DFT results

Compound	Theory	Remark	Result
interface between Ni3Zn and a-ZrO2	r²SCAN	a learned potential made the glass; this method failed a lab check: effective work function on HfO₂	metal gate effective work function 4.30 eV
Cu6Sn5(001)/tetragonal ZrO2(100) stack	r2SCAN+rVV10	-	minimum atom–atom distance between film and substrate 2.03 angstrom; interface dipole potential step ΔV 1.44 eV
Fm-3m Rb2Se(111) on R-3c Al2O3(0001)	r2SCAN+rVV10 with HSE06 band edges	-	band offset VBM(Rb2Se) − VBM(Al2O3) 2.22 eV; band offset CBM(Rb2Se) − CBM(Al2O3) -3.35 eV
MnPd(001)/orthorhombic BaTiO3(100) stack	r2SCAN+rVV10	this method failed a lab check: work of separation	W_sep 2.39 J m-2
hexagonal C(0001)/Ta2O5(100) stack	r2SCAN+rVV10	-	minimum atom–atom distance between film and substrate 2.83 angstrom; interface dipole potential step ΔV -0.414 eV
Imm2 Cu2SnTe3(010) on Fm-3m HfO2(110), fit 2	r2SCAN+rVV10 with HSE06 band edges	this method failed a lab check: a barrier's change between two metals on one substrate	E_c − E_F at the interface 3.34 eV; E_F − E_v at the interface 2.09 eV
HoMg(100)/YSb(100) stack	r2SCAN+rVV10	-	W_sep 1.59 J m-2; minimum atom–atom distance between film and substrate 2.94 angstrom; junction contact potential -1.03 eV
YF3(010)/BaCu2S2(100) stack	r2SCAN+rVV10	-	W_sep 0.882 J m-2; minimum atom–atom distance between film and substrate 2.56 angstrom; interface dipole potential step ΔV -0.223 eV
Na0.5Ag0.5NbO3/BaTiO3 on K0.5Ag0.5NbO3(001)	a dielectric-dependent hybrid with spin–orbit coupling	-	band offset VBM(Na0.5Ag0.5NbO3) − VBM(BaTiO3) 0.296 eV; calculated band gap E_g of Na0.5Ag0.5NbO3 2.60 eV; calculated band gap E_g of BaTiO3 3.20 eV
Fm-3m YP(100) on P4/nmm TaMoN(001), fit 2	r2SCAN+rVV10	-	W_sep 1.19 J m-2; minimum atom–atom distance between film and substrate 2.68 angstrom; junction contact potential 1.37 eV
P-421c Pd4S(110) on P-6m2 WC(10-11), fit 4	r2SCAN+rVV10	-	W_sep 4.60 J m-2; minimum atom–atom distance between film and substrate 2.08 angstrom; junction contact potential 0.650 eV
P-6m2 WN(10-10) on Fm-3m Au(100), fit 3	r2SCAN+rVV10	-	W_sep 1.16 J m-2; minimum atom–atom distance between film and substrate 2.96 angstrom; junction contact potential -0.0820 eV
P-3m1 SrMg2As2(10-11) on P4/nmm PbBrF(001)	r2SCAN+rVV10 with HSE06 band edges	-	band offset VBM(SrMg2As2) − VBM(PbBrF) 3.21 eV; band offset CBM(SrMg2As2) − CBM(PbBrF) 1.80 eV
CuAl(001)/Ar(110) stack	r2SCAN+rVV10	this method failed a lab check: work of separation	W_sep 0.112 J m-2
LaMg3(111)/hexagonal BN(0001) stack	r2SCAN+rVV10	-	minimum atom–atom distance between film and substrate 2.95 angstrom; interface dipole potential step ΔV 0.493 eV
CaMg2Bi2(0001) on a rhombohedral InSe(0001) substrate	r2SCAN+rVV10 with HSE06 band edges	-	band offset VBM(CaMg2Bi2) − VBM(InSe) 2.07 eV; band offset CBM(CaMg2Bi2) − CBM(InSe) 1.51 eV
P-3m1 Mg3Sb2(0001) on R-3c Al2O3(0001), fit 2	r2SCAN+rVV10 with HSE06 band edges	-	band offset VBM(Mg3Sb2) − VBM(Al2O3) 4.69 eV; band offset CBM(Mg3Sb2) − CBM(Al2O3) -2.99 eV
Nb2GaC(0001)/SrCl2(111) stack	r2SCAN+rVV10	-	minimum atom–atom distance between film and substrate 2.66 angstrom; interface dipole potential step ΔV 1.35 eV
2D heterostructure In2Se3-oct/PbI2	r2SCAN+rVV10	-	binding energy E_b 10.1 meV/Å²; interlayer separation 3.59 angstrom; potential step due to the interface dipole 0.104 eV
Sb(0001)/Ta(110) stack, lattice match 2	r2SCAN+rVV10	-	W_sep 2.45 J m-2; minimum atom–atom distance between film and substrate 2.73 angstrom; junction contact potential -0.482 eV
NbAs(101)/CuNbO3(110) stack	r2SCAN+rVV10 with HSE06 band edges	this method failed a lab check: a barrier's change between two metals on one substrate	E_c − E_F at the interface 0.472 eV; E_F − E_v at the interface 1.77 eV
Ir3Si4(100)/hexagonal CdS(10-10) stack	r2SCAN+rVV10 with HSE06 band edges	this method failed a lab check: a barrier's change between two metals on one substrate	E_c − E_F at the interface 0.490 eV; E_F − E_v at the interface 1.70 eV
WC(10-10)/cubic GaN(100) stack	r2SCAN+rVV10	this method failed a lab check: work of separation	W_sep 4.11 J m-2
GaGeTe(0001)/CaZn2P2(0001) stack	r2SCAN+rVV10	-	W_sep 0.433 J m-2; minimum atom–atom distance between film and substrate 2.95 angstrom; interface dipole potential step ΔV -0.807 eV